Computed values

r²SCAN, without spin-orbit coupling, over all directions gives RbCuHfS₃ (space group #63) an average electron effective mass of 0.77 m_0.
r²SCAN+rVV10, without spin-orbit coupling, over all directions predicts that pyrite-type MgSe2 (space group Pa-3) has an average electron effective mass of 0.77 m_0.
r²SCAN, without spin-orbit coupling, over all directions gives TiGeO₄ (space group #65) an average electron effective mass of 0.69 m_0.
r²SCAN, without spin-orbit coupling, over all directions predicts that AcAlO₃ (space group #221) has an average electron effective mass of 0.45 m_0.
r²SCAN, over all directions gives CaPbTe₂ (space group #166) an average electron effective mass of 0.32 m_0.
HSE06 with spin-orbit coupling where it matters, over all directions gives ZrSn₂O₆ (space group #136) an average electron effective mass of 0.37 m_0.
r²SCAN+rVV10 gives gamma-Li₂BeSiO₄ an average electron effective mass of 0.58 m_0.
HSE06 with spin-orbit coupling where it matters, over all directions predicts that Ca₂SiO₄ (space group #227) has an average electron effective mass of 0.62 m_0.
r2SCAN predicts that In₂HfS₃ (space group #11) has an average electron effective mass of 0.36 m_0.
r²SCAN+rVV10, without spin-orbit coupling, over all directions gives CsLaCdS₃ (space group #63) an average electron effective mass of 0.38 m_0.
HSE06 with spin-orbit coupling where it matters, over all directions predicts that Cd₂Ga₂O₅ (space group #160) has an average electron effective mass of 0.23 m_0.
r²SCAN+rVV10, without spin-orbit coupling, over all directions gives RbY₂AgS₄ (space group #63) an average electron effective mass of 0.83 m_0.
HSE06 with spin-orbit coupling where it matters, over all directions gives HfSnO₄ (space group #65) an average electron effective mass of 0.37 m_0.
HSE06 with spin-orbit coupling where it matters, over all directions gives Sr₂GaSbO₆ (space group #87) an average electron effective mass of 0.29 m_0.
HSE06 with spin-orbit coupling where it matters, over all directions predicts that Ba₃Sb₂O₈ (space group #166) has an average electron effective mass of 0.43 m_0.
r²SCAN+rVV10 gives Mg₄VO₅ (space group #12) an average electron effective mass of 0.39 m_0.
r²SCAN, without spin-orbit coupling, over all directions predicts that SrZn₄O₅ (space group #186) has an average electron effective mass of 0.26 m_0.
HSE06 with spin-orbit coupling where it matters, over all directions predicts that Sn3WO6 (space group C2/c) has an average electron effective mass of 1.22 m_0.
r²SCAN+U+rVV10, without spin-orbit coupling, over all directions gives MgMo2O4 (space group Fd-3m) an average electron effective mass of 0.55 m_0.
HSE06 with spin-orbit coupling where it matters, over all directions gives cubic double perovskite Ba₂ScTaO₆ an average electron effective mass of 0.68 m_0.
r²SCAN+U+rVV10, without spin-orbit coupling, over all directions gives BaY₂NiO₅ (space group #71) an average electron effective mass of 0.78 m_0.
r²SCAN, without spin-orbit coupling gives Bi₄Ta₂O₁₁ (space group #2) an average electron effective mass of 2.60 m_0.
r²SCAN+rVV10 predicts that Nd₅As₂O₁₀Cl (space group #12) has an average electron effective mass of 0.82 m_0.
r2SCAN predicts that molybdomenite (PbSeO₃) has an average electron effective mass of 0.56 m_0.